Calculated properties

Compound, System, Functional, Remark, Perpendicular kinetic energy E⊥ of Al(OH) at 120.03 fs [eV], Perpendicular kinetic energy E⊥ of Al(OH) at 150.03 fs [eV], Perpendicular kinetic energy E⊥ of Al(OH) at 181.53 fs [eV]
AlN(0001) surface with OH on 75 % of the outermost Al atoms and H2O on the remaining 25 %, "recoil ejection of Al(OH) from the surface, Al(OH) with 3 Al-N bonds to the surface given 12.62 eV of translational energy straight out along the normal, its Al starting 2.28 Å under the highest atom, single run in a 1.00 nm² cell at 0 K", r2SCAN molecular dynamics, "may be off, as the trajectory didn't conserve energy well", 0.55, 0.61, 0.62